Computed values

formula	space group	case	theory	remark	result
GeSi8C	R3m	-	DFT-r2SCAN	-	a 3.728 angstrom; cell length c 45.93 angstrom
Pt2B	P63/mmc	Co substituting for Pt, 1 in 16	DFT-r2SCAN	-	N(E) within ~0.4 eV of EF 0.492 states/eV per atom; DOS spin polarization near EF -10.92 %; maximum site-projected spin moment 1.820 μ_B
Sn4Te3Se	Pm-3m	-	DFT-r2SCAN	doubtful: the cell and its end members may not have kept one structure	SnTe–SnSe mixing energy (Fm-3m endmembers as reference) 22.76 meV atom⁻¹
Ta2W2S3Se5	Cm	-	r²SCAN+D3(BJ)	-	ρ 8.287 g/cm³; average nearest-neighbor distance 2.482 angstrom; a 26.07 angstrom; b 3.327 angstrom; cell length c 5.774 angstrom; ∠(a, c) of the conventional cell 102.4 deg
Nb4AuSiC2	P-6m2	neutral Si vacancy, 32-atom cell	r²SCAN-L	-	N(E) within ~0.4 eV of EF 0.505 states/eV per atom
Ti3S5Te	P3m1	-	r²SCAN+D3(BJ)	-	N(E) within ~0.4 eV of EF 0.350 states/eV per atom
Ba3Na3AsSb2	P-62m	-	optB86b-vdW	-	calculated lowest direct band-gap energy E_dir 0.672 eV
Ga3NP2	R3	-	DFT-r2SCAN	-	calculated E_LUMO − E_HOMO 0.000 eV
HfNiZn11	P-1	neutral Zn vacancy (next to 1 Hf, 1 Ni and 12 Zn), 26-atom cell	HISS	-	N(E) within ~0.4 eV of EF 0.267 states/eV per atom
(11-20)-oriented Pb3MgS4 surface	R-3m	d_slab = 10.1 Å	HISS	-	E_vac − E_VBM 5.04 eV
Zr4Hf4Sc3	P-1	neutral V_Sc defect (next to 5 Hf, 2 Sc and 5 Zr), pure-element reservoirs, 44-atom supercell	DFT-r2SCAN	-	energy of formation 2.17 eV
Nb4SeS7	P3m1	-	r²SCAN+D3(BJ)	-	average volume per atom 19.7 A^3/atom